r²SCAN, for the best-conducting or the mean polarisation predicts that B12 Ba1 Na1 (Fm3̄m, cubic) has a photon energy for an interband contribution of 1 to the imaginary permittivity (light polarized along the best-conducting direction or polarization-averaged) of 0.31 eV and an E_pl of the lowest plasmon mode (best-conducting or average polarization) of 1.59 eV.
r²SCAN+rVV10, for the best-conducting or the mean polarisation gives In3Te2Se2 (R-3m) a photon energy for an interband contribution of 1 to the imaginary permittivity (light polarized along the best-conducting direction or polarization-averaged) of 0.81 eV.
r²SCAN, for the best-conducting or the mean polarisation gives La1 O6 Ta2 (C2/m, monoclinic) a photon energy for an interband contribution of 1 to the imaginary permittivity (light polarized along the best-conducting direction or polarization-averaged) of 4.92 eV and an E_pl of the lowest plasmon mode (best-conducting or average polarization) of 2.00 eV.
r²SCAN, for the best-conducting or the mean polarisation gives LiYB12 (Fm-3m) a photon energy for an interband contribution of 1 to the imaginary permittivity (light polarized along the best-conducting direction or polarization-averaged) of 2.22 eV and an E_pl of the lowest plasmon mode (best-conducting or average polarization) of 0.52 eV.
r²SCAN, for the best-conducting or the mean polarisation gives Al5 Mg1 O8 (F4̄3m, cubic) a photon energy for an interband contribution of 1 to the imaginary permittivity (light polarized along the best-conducting direction or polarization-averaged) of 0.79 eV and an E_pl of the lowest plasmon mode (best-conducting or average polarization) of 1.83 eV.
r²SCAN, for the best-conducting or the mean polarisation gives Mo1 Nb1 S4 (P6̄m2, hexagonal) a photon energy for an interband contribution of 1 to the imaginary permittivity (light polarized along the best-conducting direction or polarization-averaged) of 0.96 eV and an E_pl of the lowest plasmon mode (best-conducting or average polarization) of 0.68 eV.
r²SCAN, for the best-conducting or the mean polarisation predicts that Ge2 N2 Sr3 (P2₁/m, monoclinic) has a photon energy for an interband contribution of 1 to the imaginary permittivity (light polarized along the best-conducting direction or polarization-averaged) of 1.71 eV and an E_pl of the lowest plasmon mode (best-conducting or average polarization) of 1.32 eV.
r²SCAN, for the best-conducting or the mean polarisation gives In3 Te4 (R3̄m, rhombohedral) a photon energy for an interband contribution of 1 to the imaginary permittivity (light polarized along the best-conducting direction or polarization-averaged) of 0.52 eV.
r²SCAN, for the best-conducting or the mean polarisation gives C1 O1 Sc2 (R3̄m, rhombohedral) a photon energy for an interband contribution of 1 to the imaginary permittivity (light polarized along the best-conducting direction or polarization-averaged) of 0.46 eV.
r²SCAN, for the best-conducting or the mean polarisation predicts that N6 Y1 Zr4 (Cmcm, orthorhombic) has a photon energy for an interband contribution of 1 to the imaginary permittivity (light polarized along the best-conducting direction or polarization-averaged) of 0.50 eV and an E_pl of the lowest plasmon mode (best-conducting or average polarization) of 1.42 eV.
r²SCAN, for the best-conducting or the mean polarisation predicts that Y2ZrN3 (P-3m1) has a photon energy for an interband contribution of 1 to the imaginary permittivity (light polarized along the best-conducting direction or polarization-averaged) of 0.37 eV and an E_pl of the lowest plasmon mode (best-conducting or average polarization) of 1.95 eV.
r²SCAN, for the best-conducting or the mean polarisation predicts that Nb1 Se4 W1 (P6̄m2, hexagonal) has a photon energy for an interband contribution of 1 to the imaginary permittivity (light polarized along the best-conducting direction or polarization-averaged) of 0.62 eV and an E_pl of the lowest plasmon mode (best-conducting or average polarization) of 0.59 eV.